RPBE predicts that diffusion of the Si self-interstitial along the coincidence interface of tetragonal WSi2(110) with Ti-terminated TiN(111) (commensurate 4:9 interface supercell, rotated 0.2°, TiN strained 1.2%/0.4%) (remark: the same calculation in r2SCAN missed its lab check; an idealized interface) has a segregation energy from the same defect in bulk WSi2 (negative if bound) of -2.89 eV.
RPBE gives diffusion of the W vacancy along the (114)[1-10] symmetric tilt grain boundary in C11b WSi2 (remark: not checked against measurements) a segregation energy from the same defect in bulk WSi2 (negative if bound) of -1.20 eV.
DFT (r2SCAN) predicts that diffusion of the Si self-interstitial along the coincidence interface of tetragonal WSi2(110) with Si-terminated 3C-SiC(111) (commensurate 4:9 interface supercell, rotated 0.2°, SiC strained -1.7%/-2.5%) (remark: this method missed its lab check; an idealized interface) has a segregation energy from the same defect in bulk WSi2 (negative if bound) of -4.20 eV.